- bixbyite indium sesquioxide, V_In–H_i pair, charge -1, spin 1/2, on the In site with 6 O at a mean 2.19 Å, about C1 symmetry, nucleus: In with 6 O at 2.13 to 2.26 Å, 4.77 Å from the atom with the most spin: HSE06 (remark: this charge is never the stable one; the isotropic part lacks core polarization) ¹¹⁵In hyperfine A-tensor eigenvalue with the smallest absolute value -22.9 MHz, ¹¹⁵In A-tensor principal component (middle in magnitude) -27.1 MHz, ¹¹⁵In HFC tensor principal value of greatest magnitude -27.3 MHz
- indium gallium zinc oxide (InGaZnO4) in P2/m, Sn_Ga–V_Zn pair, Ga and Zn ordered in rows, charge 0, spin 1/2, about C1 symmetry, nucleus: In with 6 O at 2.13 to 2.22 Å, 2.22 Å from the atom with the most spin, the higher in isotropic coupling's size of 2 such: HSE06 (remark: this charge is never the stable one; the isotropic part lacks core polarization) ¹¹⁵In hyperfine A-tensor eigenvalue with the smallest absolute value -177 MHz, ¹¹⁵In A-tensor principal component (middle in magnitude) -181 MHz, ¹¹⁵In HFC tensor principal value of greatest magnitude -183 MHz
- indium(III) phosphide (InP), V_In–V_P pair, charge -1, spin 1/2, about C3v symmetry, nucleus: In with 4 P at 2.55 to 2.58 Å, 4.06 Å from the atom with the most spin, mean of 3 alike: HSE06 (remark: this charge is never the stable one; the isotropic part lacks core polarization) ¹¹⁵In hyperfine A-tensor eigenvalue with the smallest absolute value 48.9 MHz, ¹¹⁵In A-tensor principal component (middle in magnitude) 50.0 MHz, ¹¹⁵In HFC tensor principal value of greatest magnitude 60.3 MHz